First-principles data

α-cristobalite SiO₂(101) with a single-silanol density of 4.9 nm⁻², reaction O-NbF4* + H2O → O-NbF3(OH)* + HF (co-reactant's ligand exchange; following O-H* + NbF5 → O-NbF4* + HF; the grafted Nb is bonded to one O and one OH of the surface), in-plane supercell area of 1.63 nm² / transition-state theory on rev-vdW-DF2//r2SCAN+rVV10 (remark: r2SCAN+rVV10 missed its lab check on barriers; the products lie above the transition state) / log10 of the reaction rate per free site (s⁻¹) from the gas phase at 1 Torr and 200 °C: 1.9 / log10 of the reaction rate per free site (s⁻¹) from the gas phase at 1 Torr and 300 °C: 1.8 / log10 of the reaction rate per free site (s⁻¹) from the gas phase at 1 Torr and 400 °C: 1.8 / log10 surface reaction rate constant (s⁻¹, from the adsorbed state, 100 °C): 1.1 / log10 surface reaction rate constant (s⁻¹, from the adsorbed state, 200 °C): 3.4 / log10 surface reaction rate constant (s⁻¹, from the adsorbed state, 300 °C): 4.9
otherwise H-covered Ge(001)-2×1, reaction Si3H8(g) → Si3H7* + H* (dissociative adsorption) at the two atoms of one dimer (bare Ge and bare Ge), 2.56 nm² cell / transition-state theory on rev-vdW-DF2//r2SCAN+rVV10 (remark: r2SCAN+rVV10 missed its lab check on barriers) / log10 of the reaction rate per free site in s⁻¹ from the gas at 1 Torr and 300 °C: -0.3 / log10 of the reaction rate per free site in s⁻¹ from the gas at 1 Torr and 400 °C: -0.2 / log10 of the reaction rate per free site in s⁻¹ from the gas at 1 Torr and 500 °C: -0.1 / log10 k_ads→TS (k in s⁻¹) at 300 °C: 7.4 / log10 k_ads→TS (k in s⁻¹) at 400 °C: 8.1 / log10 k_ads→TS (k in s⁻¹) at 500 °C: 8.6
otherwise H-covered diamond(001)-2×1, reaction NH3(g) → NH2* + H* (dissociative adsorption) at the two atoms of one dimer (bare C and bare C), 1.01 nm² cell / transition-state theory on rev-vdW-DF2//r2SCAN+rVV10 (remark: r2SCAN+rVV10 missed its lab check on barriers) / log10 of the reaction rate per free site in s⁻¹ from the gas at 1 Torr and 700 °C: 0.6 / log10 of the reaction rate per free site in s⁻¹ from the gas at 1 Torr and 900 °C: 1.0 / log10 of the reaction rate per free site in s⁻¹ from the gas at 1 Torr and 1100 °C: 1.3
fluorinated bixbyite In2O3(111), with 3.4 F per nm², ligand transfer F* + HBr → Br* + HF, which hands Br to a top In atom (originally bonded to 3 O and 3 F), 1.78 nm² cell / transition-state theory on ωB97M-V//r2SCAN+rVV10 (remark: r2SCAN+rVV10 missed its lab check on barriers; a barrierless path may exist) / log10 of the reaction rate per free site (s⁻¹) from the gas at 1 Torr and 150 °C: -1.1 / log10 of the reaction rate per free site (s⁻¹) from the gas at 1 Torr and 250 °C: -0.5 / log10 of the reaction rate per free site (s⁻¹) from the gas at 1 Torr and 350 °C: 0.0
β-Si3N4(0001) with 6.0 OH and 6.0 NH per nm², reaction O-H* + AlMe3 → O-AlMe2* + CH4 (first ligand exchange), 1.50 nm² cell / transition-state theory on HSE06-D3(BJ)//r2SCAN+rVV10 with a CCSD(T) cluster correction (remark: r2SCAN+rVV10 missed its lab check on barriers) / log10 of the reaction rate per free site (s⁻¹) from the gas phase at 1 Torr and 200 °C: 4.5 / log10 of the reaction rate per free site (s⁻¹) from the gas phase at 1 Torr and 300 °C: 3.8 / log10 of the reaction rate per free site (s⁻¹) from the gas phase at 1 Torr and 400 °C: 3.2 / log10 surface reaction rate constant (s⁻¹, from the adsorbed state, 100 °C): 3.0 / log10 surface reaction rate constant (s⁻¹, from the adsorbed state, 200 °C): 5.0 / log10 surface reaction rate constant (s⁻¹, from the adsorbed state, 300 °C): 6.4
H-terminated Si₀.₅Ge₀.₅(100)-(2×1) with one H per dimer atom, etch step (*Ge)2(*SiH)Ge• + CH3F(g) → (*Ge)2(*SiH)GeF + CH3(g) (the dangling bond taking F from CH3F), simulation cell of 1.22 nm² / transition-state theory on HSE06-D3(BJ)//r2SCAN+rVV10 (remark: this method missed its lab check on barriers; one random arrangement of the alloy; semilocal DFT tends to lower or remove radicals' barriers) / log10 of the reaction rate per free site in s⁻¹ from the gas phase at 1 Torr and 25 °C: -13.5 / log10 of the reaction rate per free site in s⁻¹ from the gas phase at 1 Torr and 250 °C: -5.8 / log10 of the reaction rate per free site in s⁻¹ from the gas phase at 1 Torr and 600 °C: -1.5 / log10 of the elementary-step rate constant in s⁻¹ from the adsorbed state at T = 25 °C: -7.1 / log10 of the elementary-step rate constant in s⁻¹ from the adsorbed state at T = 250 °C: 1.6
uncovered (010) surface of beta-phase Ga₂O₃, etch step CH3F(g) → CH3 (on 1 O) + F (on 2 Ga), with the surface's Ga-O parted (CH3F breaking its C-F bond), simulation cell of 1.37 nm² / transition-state theory on HSE06-D3(BJ)//r2SCAN+rVV10 (remark: not checked against measurements; the surface is metastable, as it has a lower form) / log10 of the reaction rate per free site in s⁻¹ from the gas phase at 1 Torr and 250 °C: -7.3 / log10 of the reaction rate per free site in s⁻¹ from the gas phase at 1 Torr and 600 °C: -3.4 / log10 of the elementary-step rate constant in s⁻¹ from the adsorbed state at T = 25 °C: -15.0 / log10 of the elementary-step rate constant in s⁻¹ from the adsorbed state at T = 250 °C: -3.5 / log10 of the elementary-step rate constant in s⁻¹ from the adsorbed state at T = 600 °C: 2.7
amorphous Si₂N₂O surface with 1.7 NH₂/nm², 3.4 OH/nm² and 3.4 NH/nm², etch step (*NH)2(*O)SiF + H2O(g) → (*NH)2SiF(OH) + *OH (H2O breaking the Si-O back bond), Si site with initial bond lengths Si–F 1.59 Å, Si–O 1.64 Å, Si–N 1.69 and 1.71 Å, 1.64 Å bond cleaved, 1.18 nm² cell / transition-state theory on rev-vdW-DF2//r2SCAN+rVV10 (remark: r2SCAN+rVV10 missed its lab check on barriers; a lower path may exist; its edge-sharing tetrahedra may be unusually reactive; one patch of a glass that a learned potential made; one site of one small amorphous model; the surface is metastable, as it has a lower form) / log10 of the reaction rate per free site in s⁻¹ from the gas phase at 1 Torr and 25 °C: -19.4 / log10 of the reaction rate per free site in s⁻¹ from the gas phase at 1 Torr and 250 °C: -10.2 / log10 of the reaction rate per free site in s⁻¹ from the gas phase at 1 Torr and 600 °C: -5.1 / log10 of the elementary-step rate constant in s⁻¹ from the adsorbed state at T = 25 °C: -15.8 / log10 of the elementary-step rate constant in s⁻¹ from the adsorbed state at T = 250 °C: -3.6 / log10 of the elementary-step rate constant in s⁻¹ from the adsorbed state at T = 600 °C: 3.0
clean Si(001)-2×1, reaction H2O(g) → OH* + H* (dissociative adsorption) at facing atoms of two dimer rows (bare Si and bare Si), 2.36 nm² cell / transition-state theory on HSE06-D3(BJ)//r2SCAN+rVV10 (remark: r2SCAN+rVV10 missed its lab check on barriers; a state with two lone dangling bonds may have a lower, spin-polarized form) / log10 of the reaction rate per free site (s⁻¹) from the gas phase at 1 Torr and 400 °C: 2.3 / log10 of the reaction rate per free site (s⁻¹) from the gas phase at 1 Torr and 600 °C: 2.4 / log10 of the reaction rate per free site (s⁻¹) from the gas phase at 1 Torr and 800 °C: 2.5 / log10 of the reaction rate per free site (s⁻¹) from the gas phase at 1 Torr and 1000 °C: 2.6 / log10 surface reaction rate constant (s⁻¹, from the adsorbed state, 400 °C): 6.8 / log10 surface reaction rate constant (s⁻¹, from the adsorbed state, 600 °C): 8.2
La₂O₃ (0001) (hexagonal, hydroxylated, 10.0 OH/nm²), reaction O-La(C5H5)2* + H2O → O-La(C5H5)(OH)* + CpH (co-reactant's ligand exchange; following O-H* + LaCp3 → O-La(C5H5)2* + CpH; the grafted La is bonded to one O and two OH of the surface), A = 1.20 nm² per surface cell / transition-state theory on r2SCAN+rVV10 (remark: this method missed its lab check on barriers; the barrier may be largely the molecule's release from another site; the products lie above the transition state; the reference surface relaxed to a lower form; the surface rearranged as it relaxed) / log10 of the reaction rate per free site in s⁻¹ from the gas at 1 Torr and 200 °C: 3.9 / log10 of the reaction rate per free site in s⁻¹ from the gas at 1 Torr and 300 °C: 3.7 / log10 of the reaction rate per free site in s⁻¹ from the gas at 1 Torr and 400 °C: 3.5 / log10 k_ads→TS (k in s⁻¹) at 100 °C: 2.5 / log10 k_ads→TS (k in s⁻¹) at 200 °C: 4.9 / log10 k_ads→TS (k in s⁻¹) at 300 °C: 6.4
hydroxylated α-Al₂O₃(0001) (5.1 terminal OH nm⁻², 5.1 bridging OH nm⁻²), reaction O-H* + GaMe3 → O-GaMe2* + CH4 (first ligand exchange), in-plane supercell area of 1.37 nm² / transition-state theory on r2SCAN+rVV10 (remark: this method missed its lab check on barriers) / log10 of the reaction rate per free site (s⁻¹) from the gas phase at 1 Torr and 100 °C: 2.8 / log10 of the reaction rate per free site (s⁻¹) from the gas phase at 1 Torr and 200 °C: 2.0 / log10 of the reaction rate per free site (s⁻¹) from the gas phase at 1 Torr and 300 °C: 1.5 / log10 of the reaction rate per free site (s⁻¹) from the gas phase at 1 Torr and 400 °C: 1.2 / log10 surface reaction rate constant (s⁻¹, from the adsorbed state, 100 °C): 3.6 / log10 surface reaction rate constant (s⁻¹, from the adsorbed state, 200 °C): 5.4
4H-SiC(0001) with bilayer steps and an adsorbed H layer, reaction AlCH3(g) + H* → AlH(CH3)* (insertion in a surface bond) at a surface C atom at a step's edge, A = 2.62 nm² per surface cell / transition-state theory on r2SCAN+rVV10 (remark: not checked against measurements; a barrierless path may exist) / log10 of the reaction rate per free site in s⁻¹ from the gas at 1 Torr and 1100 °C: 0.3 / log10 of the reaction rate per free site in s⁻¹ from the gas at 1 Torr and 1350 °C: 0.8 / log10 of the reaction rate per free site in s⁻¹ from the gas at 1 Torr and 1600 °C: 1.3